{"formula": "reaction Zn(dmap)* → Zn* + dmap* on Cu(111)", "case": "dmap: 1-dimethylamino-2-propoxide", "xc": "rev-vdW-DF2", "length of the breaking Zn-N bond in the transition state [angstrom]": 3.00, "rigid-slab imaginary frequency at the first-order saddle point, given as a positive number [cm⁻¹]": 45, "transition-state net Bader charge of the adsorbate [e]": -0.37, "ZPVE correction to the forward barrier height [eV]": -0.04}